{"formula": "tetragonal LaNi2SnP", "sg": "P4/nmm", "case": "(100) surface plane, t_film = 10.6 Å", "xc": "MS-B86bl", "work function Φ [eV]": 3.61}
{"formula": "SrCuGaN", "sg": "P4/nmm", "case": "(100) surface, 15.0 Å film", "xc": "rev-vdW-DF2", "work function Φ [eV]": 2.96}